Computed values

Crystal	Symmetry	Functional	Energy of formation [eV per atom]
CaHgO2 (calcium mercury oxide)	R-3m	r²SCAN+rVV10	-2.0
Ir3Ge7 (iridium germanide)	Im-3m	DFT (r2SCAN)	-0.2
AlSbTe	Pnma	r²SCAN+rVV10	-0.3
intermetallic MgNbPt2	P4/mmm	DFT (r2SCAN)	-0.8
ordered Mg0.5Cd0.5Se	P-4m2	r²SCAN+rVV10	-1.1
Zr2GaSi (zirconium gallium silicide)	Amm2	DFT (r2SCAN)	-0.9
Nb3Mo7	C2/m	DFT (r2SCAN)	-0.1
ZnCo15(CO3)16	R-3	r²SCAN+U	-1.5